Formula, Space group, Case, Theory, Theoretical band gap [eV]
trigonal Cu5NiRu2, P3m1, "(11-20) face, 3.9 Å film", HISS, 0.0
cubic Ni5Ti, F-43m, -, r2SCAN, 0.0
hexagonal InAl5Zr12N6, P-62m, -, HSE06, 0.0
SrPdF6, R-3m, "(11-20) surface, 7.3 Å film", optB88-vdW, 2.3
InGa3P2As2, Cm, -, HSE06, 1.5
orthorhombic Zn3Cd2S4Se, Imm2, "(1 0 0) face, 7.9 Å film", HISS, 3.3
rhombohedral BiLuO3, R3c, "(11-20) face, 11.8 Å film", HSE06, 3.7
monoclinic InClBr2, C2, -, HSEsol, 3.9